free-standing (100) slab of polar orthorhombic (Pca21) ZrO₂ with 6 cation layers, polar axis c, with 1 × (O replaced by NH) on each face per 26 Å² cell; LDA on r2SCAN+rVV10 geometries (remark: not checked against measurements; the bare film is only metastable); E_sub per O replaced by NH (referenced to the clean slab, NH₃ consumed, H₂O formed, negative if favored) 1.012 eV